First-principles data

bare Co(0001), ordered monolayer of the phosphonic acid C10H6F17O3P (R-PO(OH)2 → RPO3H* + ½ H2, R = 1H,1H,2H,2H-perfluorodecyl), 2.72 molecules per nm², 1 per cell / optB88-vdW on rev-vdW-DF2 geometries (remark: this kind of calculation missed its lab check; such changes were mostly too negative; noisy by about 0.05 eV) / coating-induced work function change -0.76 eV
AsGa, F dopant on an As site (FAs), charge 0, C2v symmetry, atom: the defect's F, with 2 Ga as neighbours / RPBE at r2SCAN's lattice / Einstein wavenumber ν̃_E in the stiffest direction with the remaining atoms held fixed (supercell of 64 sites, one k-point) 235 cm⁻¹
amorphous 1:4:1 indium-gallium-zinc oxide, Ga atom (bonded to 4 O; 3.49 Å from the defect) at an O vacancy holding one H (charge -1; as H on metal; the missing O was bonded to 1 In and 2 Ga; nearest metals In at 1.8 Å, Ga at 1.8 Å, Ga at 2.4 Å, Ga at 3.2 Å and Ga at 3.3 Å) / r2SCAN (remark: not checked against measurements; a learned potential made the glass; metals trap two of the electrons, and in HSE06 such forms are almost never as stable as charge +1; without the cell's charged background, about 0.2 eV higher per unit of positive charge; with the core hole its sign may differ) / initial-state ΔBE(Ga 1s) vs. the Ga mean in the defect-free film -0.47 eV / Ga 1s binding energy shift without final-state effects, relative to the same atom in the absence of the defect 0.05 eV
SiO$_{2}$(101) (α-cristobalite, single SiOH: 4.9 nm⁻²), C atom (in C4H11N2Sb; bonded to 3 H and N; C-N 1.47 Å; one of 2 alike) of the adsorbed product of the step O-Sb(NMe2)2* + H → O-Sb(NMe2)(NMeCH2)* + H2 (earlier: Sb(NMe2)3 binds at O-H and loses NMe2 as HNMe2), adsorbate coverage of 0.61 per nm² / r2SCAN+rVV10 (remark: the product may have lower forms) / distance from C to its nearest bonded H neighbour 1.09 Å / C-H bond length (max) 1.10 Å / vertical offset Δz from the highest non-H atom of the pre-adsorption surface 1.7 Å
N$_{2}$O* → N$_{2}$* + O* on Rh(111) at a MeCp precoverage of 1.9 nm⁻², periodic surface cell of 1.57 square nanometres / harmonic transition-state theory on optB88-vdW//rev-vdW-DF2 (remark: the same calculation in rev-vdW-DF2 missed its lab check on clean surfaces' barriers) / log10 of the rate constant of the forward reaction in s⁻¹ at 200 °C 12.9 / log10 of the rate constant of the forward reaction in s⁻¹ at 300 °C 13.0 / log10 of the rate constant of the forward reaction in s⁻¹ at 400 °C 13.1 / log10 of the reverse rate constant in s⁻¹ at 300 °C, per site at unit coverages -7.8 / base-10 logarithm of the reaction probability per incident gas molecule at 300 °C, if not blocked by the layer 0.0
reaction Ti(N(CH3)2)3(Cp)* → Ti(cyclo[CCHCHCHCH])(N(CH3)2)3* + H* on Si-terminated C54-TiSi2(111) / harmonic transition-state theory on rev-vdW-DF2 (remark: this method missed its lab check on barriers; the surface itself rearranges) / log10 of the reverse rate constant in s⁻¹ at 300 °C, per site at unit coverages 4.2
NiSi$_{2}$ (space group Fm-3m), Ti dopant on a Ni site (TiNi) / RPBE on r2SCAN geometries (remark: not checked against measurements) / solution energy of Ti relative to bulk Ti and bulk Ni 1.78 eV
N$_{3}$Nb$_{4}$ (space group I4/mmm), O bound to the N vacancy, minimum-energy site among the crystallographically distinct N positions / r2SCAN+rVV10 on rescaled r2SCAN geometries (remark: not checked against measurements; the lowest interstitial has a host atom off its site, which may take a high barrier to reach; in the undisturbed crystal it would dissolve less, bind to vacancies more strongly and perhaps move faster) / log10 of the vacancy-to-host-atom ratio at which half of the oxygen is trapped at 100 °C -15.4 / log10 of the vacancy-to-host-atom ratio at which half of the oxygen is trapped at 400 °C -8.5 / log10 of the vacancy-to-host-atom ratio at which half of the oxygen is trapped at 800 °C -5.3